Simulation summary

DFT-r2SCAN gives C_O-F complex near the a-Al2O3/a-InGaZnO4 interface (a-InGaZnO4 side of interface 2, d = 6.3 Å) (remark: one site in one model; includes a wider rearrangement of the stack; a lower state of another sort isn't counted; an unsure charge correction; its depth differs with its charge; not checked against measurements) an EB, positive when bound, relative to interstitial F 6.3 Å deep in amorphous InGaZnO4, EF = E_VBM of amorphous InGaZnO4 of 0.34 eV, a F binding energy relative to interstitial F 6.3 Å into a-InGaZnO4, positive if bound, EF at midgap of a-InGaZnO4 of 0.34 eV and an EB, positive when bound, relative to interstitial F 6.3 Å deep in amorphous InGaZnO4, EF = E_CBM of amorphous InGaZnO4 of 0.93 eV.